{"formula": "MoMn2Al", "sg": "Fm-3m", "case": "-4.5% biaxial strain in the (001) plane", "xc": "DFT (PBEsol)", "wavenumber of the lowest-lying optical phonon at the Brillouin zone centre (negative if imaginary) [1/cm]": 200.5}
{"formula": "SnPtO4", "sg": "I41md", "xc": "SevenNet-l3i5 (machine-learned potential)", "wavenumber of the lowest-lying optical phonon at the Brillouin zone centre (negative if imaginary) [1/cm]": 40.59}
{"formula": "Pd5Ag", "sg": "P4/mmm", "xc": "HISS", "wavenumber of the lowest-lying optical phonon at the Brillouin zone centre (negative if imaginary) [1/cm]": 58.23}
{"formula": "Ti4Ni4In2BiSb", "sg": "I-4", "case": "-0.5% (001) biaxial strain", "xc": "DFT (PBEsol)", "wavenumber of the lowest-lying optical phonon at the Brillouin zone centre (negative if imaginary) [1/cm]": 90.27}
{"formula": "Rh2PtCu3", "sg": "Amm2", "case": "[100], [010] shear strain component = +4.5%", "xc": "r2SCAN meta-GGA", "wavenumber of the lowest-lying optical phonon at the Brillouin zone centre (negative if imaginary) [1/cm]": 111.8}
{"formula": "MgAg2SnS4", "sg": "P-42m", "case": "-3% biaxial strain in the (001) plane", "xc": "PET-OMat-S (machine-learned potential)", "wavenumber of the lowest-lying optical phonon at the Brillouin zone centre (negative if imaginary) [1/cm]": 30.95}
{"formula": "Ca2MgS3", "sg": "Immm", "xc": "MACE-MPA-0 (machine-learned potential)", "wavenumber of the lowest-lying optical phonon at the Brillouin zone centre (negative if imaginary) [1/cm]": 17.93}
{"formula": "ordered Mg0.5Zn0.5Se", "sg": "R-3m", "xc": "SG4", "wavenumber of the lowest-lying optical phonon at the Brillouin zone centre (negative if imaginary) [1/cm]": 64.55}
{"formula": "BaBiPO6", "sg": "P312", "xc": "r²SCAN+D3(BJ)", "wavenumber of the lowest-lying optical phonon at the Brillouin zone centre (negative if imaginary) [1/cm]": 95.98, "average high-frequency dielectric constant": 3.943, "polarization-averaged long-wavelength refractive index": 1.986, "birefringence n∥ − n⊥ relative to the optic axis": -0.338}
{"formula": "TaZr4Zn3", "sg": "P4/mmm", "xc": "PET-OMat-S (machine-learned potential)", "wavenumber of the lowest-lying optical phonon at the Brillouin zone centre (negative if imaginary) [1/cm]": 65.56}
{"formula": "beta-MoGe2", "sg": "I4/mmm", "case": "-1.2% uniaxial strain along [100]", "xc": "r2SCAN meta-GGA", "wavenumber of the lowest-lying optical phonon at the Brillouin zone centre (negative if imaginary) [1/cm]": 190.3}
{"formula": "Hf3Zr2S6Se4", "sg": "P3m1", "case": "at 0.5 GPa", "xc": "PET-OMat-S+D3(BJ) (machine-learned potential)", "wavenumber of the lowest-lying optical phonon at the Brillouin zone centre (negative if imaginary) [1/cm]": 16.62}
{"formula": "Na2CaSnSTe3", "sg": "Cm", "xc": "r2SCAN meta-GGA", "wavenumber of the lowest-lying optical phonon at the Brillouin zone centre (negative if imaginary) [1/cm]": 32.26}
{"formula": "K3La3S3Te2Se", "sg": "Cm", "xc": "DFT (PBEsol)", "wavenumber of the lowest-lying optical phonon at the Brillouin zone centre (negative if imaginary) [1/cm]": 60.61, "average high-frequency dielectric constant": 5.617, "polarization-averaged long-wavelength refractive index": 2.370}
{"formula": "orthorhombic tridymite (SiO2)", "sg": "C2221", "case": "-0.5% biaxial strain in the (001) plane", "xc": "r2SCAN meta-GGA", "wavenumber of the lowest-lying optical phonon at the Brillouin zone centre (negative if imaginary) [1/cm]": 52.48}
{"formula": "V2SiMoC4", "sg": "P3m1", "case": "-1% (0001) biaxial strain", "xc": "r2SCAN meta-GGA", "wavenumber of the lowest-lying optical phonon at the Brillouin zone centre (negative if imaginary) [1/cm]": 79.14}
{"formula": "isoferroplatinum (FePt3)", "case": "-0.8% (001) biaxial strain", "xc": "HSE06 hybrid DFT", "remark": "not the ground state", "wavenumber of the lowest-lying optical phonon at the Brillouin zone centre (negative if imaginary) [1/cm]": 112.5}
{"formula": "BaScMg", "sg": "Imma", "xc": "PET-MAD-S 1.6 (machine-learned potential)", "wavenumber of the lowest-lying optical phonon at the Brillouin zone centre (negative if imaginary) [1/cm]": 67.72}
{"formula": "Sr5BaO6", "sg": "C2/m", "xc": "rigid-ion Morse (force field)", "wavenumber of the lowest-lying optical phonon at the Brillouin zone centre (negative if imaginary) [1/cm]": 100.7}
{"formula": "beta-elemental tin", "case": "[100] axis strained uniaxially by -2.4%", "xc": "PET-OMat-S (machine-learned potential)", "wavenumber of the lowest-lying optical phonon at the Brillouin zone centre (negative if imaginary) [1/cm]": 56.69}
{"formula": "KAuTe", "sg": "F-43m", "xc": "PET-MAD-S 1.6 (machine-learned potential)", "wavenumber of the lowest-lying optical phonon at the Brillouin zone centre (negative if imaginary) [1/cm]": -27.81}
{"formula": "GdYIr3Ga", "sg": "R3m", "case": "at 4 GPa", "xc": "r2SCAN meta-GGA", "wavenumber of the lowest-lying optical phonon at the Brillouin zone centre (negative if imaginary) [1/cm]": 57.20}
{"formula": "Cd2In2O5", "sg": "R3m", "xc": "r2SCAN meta-GGA", "wavenumber of the lowest-lying optical phonon at the Brillouin zone centre (negative if imaginary) [1/cm]": 37.11}
{"formula": "Si4CGe3", "sg": "P-4m2", "xc": "DFT (PBEsol)", "wavenumber of the lowest-lying optical phonon at the Brillouin zone centre (negative if imaginary) [1/cm]": 75.81}